* wurtzite AlN (P63mc), Ca on Al's site next to interstitial H, charge -1, spin 1/2, about Cs symmetry, nucleus: N with 4 Al at 1.90 to 1.94 Å, 2.29 Å from the atom with the most spin: HSE (remark: this charge is never the stable one) site-projected net spin of p character (PAW sphere) 0.041 electrons
* β-Ga2O3 (C2/m), Ca on Ga's site next to Zr on Ga's site, charge +1, spin 1/2, on the Ga site with 6 O at a mean 2.00 Å and the Ga site with 6 O at a mean 2.00 Å, about C1 symmetry, nucleus: O with 3 Ga at 1.86 to 1.95 Å, 2.74 Å from the atom with the most spin: HSE site-projected net spin of p character (PAW sphere) 0.039 electrons
* h-BN (P63/mmc), carbon–silicon defect pair (C_B–Si_B), at the measured lattice, charge +1, spin 1/2, about C1 symmetry, nucleus: N with 1 C at 1.34 Å, 1 B at 1.48 Å and 1 Si at 1.74 Å, 1.74 Å from the atom with the most spin: HSE site-projected net spin of p character (PAW sphere) 0.021 electrons
* monoclinic HfO2, scandium–yttrium defect pair (Sc_Hf–Y_Hf), charge -1, spin 1/2, about C1 symmetry, nucleus: O with 2 Hf at 2.03 to 2.12 Å and 1 Sc at 2.06 Å, 2.8 Å from the atom with the most spin: HSE (remark: this charge is never the stable one) site-projected net spin of p character (PAW sphere) 0.039 electrons